First-principles data

TaSn3SSe7 (space group Pm) by MN15-L → density of states within about 0.4 eV of the Fermi level 0.179 states/eV per atom
In2Ga3AlSb6 (space group P-4m2, no. 115) by HSE06 → lattice constant a 4.438 Å, lattice constant c 18.87 Å
Sc3Sn(111) (space group Pm-3m, no. 221), slab thickness = 10.3 Å by rev-vdW-DF2 → work function 3.90 eV
Hf4CuZn (space group P4/mcc, no. 124) by r²SCAN → density of states within about 0.4 eV of the Fermi level 1.035 states/eV per atom
HfFePtAl (space group F-43m, no. 216), point defect Zn_Al, 1/8 substitution by vdW-DF2 (remark: doubtful: it includes the strain energy of another functional's geometry) → substitution energy 0.92 eV
Zr3Co2Ga4 (space group P-6, no. 174), neutral point defect Co_Ga (12-fold site), 27-atom supercell, elemental reference states by MACE-MPA-0 (machine-learned potential) → defect formation energy 1.22 eV
MgCN2(11-20) (space group P63/mmc, no. 194), slab thickness = 6.5 Å by SCAN+rVV10 → theoretical smallest direct gap 3.930 eV
Ti6MoNi (space group I4/mmm, no. 139) by EAM (force field) (remark: doubtful: it relaxed to a cell whose proportions differ from the given one's by over 8%) → volume 16.7 Å³/atom